Calculated properties

SnGeSb4Te8 (space group Cm, #8) by DFT (PBE) => cell length a 13.88 angstrom, length of lattice vector b 6.153 angstrom, cell length c 12.45 angstrom, density 5.831 g/cc, average nearest-neighbour interatomic distance 2.880 angstrom, interaxial angle β in the conventional cell 114.4 °
Sb4S3Se3 (space group P21/m), -1% biaxial strain in the (001) plane by r2SCAN+D3(BJ) => cell length a 11.24 angstrom, length of lattice vector b 3.871 angstrom, cell length c 11.87 angstrom, density 5.276 g/cc, average nearest-neighbour interatomic distance 2.566 angstrom, minimum first-shell distance around Sb 2.467 angstrom
ZrHf2S6 (space group R-3, #148), -1% biaxial strain in the (0001) plane by PBE+D3(BJ) => cell length a 6.190 angstrom, cell length c 17.29 angstrom, density 5.562 g/cc, average nearest-neighbour interatomic distance 2.531 angstrom, minimum first-shell distance around Zr 2.549 angstrom, maximum distance from Zr to its first-shell neighbors 2.549 angstrom
HfGe2SiO8 (space group Pm), -0.8% biaxial strain in the (001) plane by DFT (PBEsol) => cell length a 4.429 angstrom, length of lattice vector b 2.895 angstrom, cell length c 9.075 angstrom, density 6.846 g/cc, average nearest-neighbour interatomic distance 1.865 angstrom, minimum first-shell distance around Hf 2.007 angstrom
VWTa4C6 (space group P3m1, #156), -2.4% biaxial strain in the (0001) plane by DFT (PBE) => cell length a 3.053 angstrom, cell length c 15.50 angstrom, density 13.68 g/cc, average nearest-neighbour interatomic distance 2.174 angstrom, minimum first-shell distance around V 2.118 angstrom, maximum distance from V to its first-shell neighbors 2.123 angstrom
Ge2SeCTe5 (space group P3m1) by rVV10 => cell length a 4.065 angstrom, cell length c 16.97 angstrom, density 5.979 g/cc, average nearest-neighbour interatomic distance 2.795 angstrom
Li2HfMoO4 (space group P-6m2) by DFT (PBEsol) => cell length a 2.913 angstrom, cell length c 10.47 angstrom, density 7.604 g/cc, average nearest-neighbour interatomic distance 2.075 angstrom
Li2TiWF12 (space group R-3m), +1.5% biaxial strain in the (0001) plane by PBE+D3(BJ) => cell length a 5.818 angstrom, cell length c 26.57 angstrom, density 3.029 g/cc, average nearest-neighbour interatomic distance 1.849 angstrom, minimum first-shell distance around F 1.831 angstrom, maximum distance from F to its first-shell neighbors 1.889 angstrom
cubic AlLaO3 (space group Pm-3m, #221), -2% biaxial strain in the (111) plane by DFT (PBE) => cell length a 3.782 angstrom, density 6.571 g/cc, average nearest-neighbour interatomic distance 2.042 angstrom, minimum first-shell distance around La 2.647 angstrom, maximum distance from La to its first-shell neighbors 2.701 angstrom, out-of-plane strain normal to (111) 1.007 % [measured: unstrained AlLaO3 (perovskite, Pm-3m): a = 3.78 Å; unstrained AlLaO3 (pseudocubic perovskite, R-3c): density = 6.51 g/cm³ (single crystal, 298 K)]
CaZrAg2Pb2 (space group P-62m), at 4 GPa by DFT (PBE) => cell length a 7.222 angstrom, cell length c 9.167 angstrom, density 9.160 g/cc, average nearest-neighbour interatomic distance 2.911 angstrom, minimum first-shell distance around Pb 2.811 angstrom, maximum distance from Pb to its first-shell neighbors 3.210 angstrom
ordered ZnS0.5Se0.5 (space group P3m1, #156) by DFT (PBEsol) => cell length a 3.881 angstrom, cell length c 6.379 angstrom, density 4.825 g/cc, average nearest-neighbour interatomic distance 2.352 angstrom, minimum first-shell distance around Zn 2.321 angstrom, maximum distance from Zn to its first-shell neighbors 2.446 angstrom
ordered In0.5Sc0.5N (space group P3m1, #156) by DFT (PBEsol) => cell length a 3.536 angstrom, cell length c 5.461 angstrom, density 5.274 g/cc, average nearest-neighbour interatomic distance 2.111 angstrom, shortest interatomic distance involving In 2.149 angstrom